First-principles data

Calculations on a vacancy of In beside an adatom of H in free-standing monolayer InSe with DFT-HSE06 (remark: such sites, shapes and spins missed their lab check) yield a height of the H atom above the sheet's outer atomic plane (charge +1) of 1.10 Å, a Bader charge of the H atom (charge +1) of -0.04 e, a net spin moment (charge 0) of 0.0 μB, a distance from the H atom to its nearest neighbour, Se (charge 0) of 1.47 Å, a height of the H atom above the sheet's outer atomic plane (charge 0) of 1.04 Å and a Bader charge of the H atom (charge 0) of -0.06 e.